Calculated properties

| Formula | Space group | Case | measured | Method | Electron effective mass [m_e] |
|---|---|---|---|---|---|
| PbSi4C5 | I-4 | - | - | AM05 | 0.34 |
| ordered Hf0.5Ti0.5O2 | C2/m | uniaxially strained by +3% along [010] | - | PBEsol | 0.78 |
| Hf5SiN8 | R-3m | under an applied pressure of 15 GPa | - | PBEsol | 0.30 |
| Sc2PbSnO6 | R3 | - | - | r²SCAN | 0.78 |
| AgBr | F-43m | (001) biaxial strain, ε = +1.5% | unstrained AgBr (Fm-3m): electron mass = 0.289 m_e (polaron mass, low temperature, cyclotron resonance) | PBE | 0.21 |
| InGaAl2N4 | Cm | (001) biaxial strain, ε = -2% | - | PBE | 0.19 |
| ordered In0.5Al0.5N | Cm | (001) biaxial strain, ε = +1.6% | - | PBE+D3 | 0.15 |
| cubic BaTiO3 | Pm-3m | uniaxially strained by +1% along [110] | unstrained BaTiO3 (phase not stated): electron mass = 10 m_e (smallest effective mass, slightly oxygen-deficient) | GLLB-SC | 0.78 |
| LuGaO3 | P63/mmc | - | - | PBE | 0.31 |
| PbSnO2 | P4/nmm | - | - | LDA | 0.31 |
| LaYLu2O6 | Pm | +1% uniaxial strain along [100] | - | PBE | 0.56 |
| BaCaTi2O6 | P4mm | (001) biaxial strain, ε = -3% | - | PBE | 0.79 |
| AlAsNP | P3m1 | - | - | rev-vdW-DF2 | 0.47 |
| Zn2SiO4 | I-42d | +1.2% uniaxial strain along [001] | - | PBE | 0.32 |
| ZrPtS2Se2 | - | sheet, +4.5% uniaxial strain along a shortest lattice vector, other dimensions held | - | PBEsol | 0.43 |
| ordered Sn0.5Ge2.5N4 | Pm | under biaxial strain of +2.4% in the (001) plane, other dimensions fixed | - | PBEsol | 0.19 |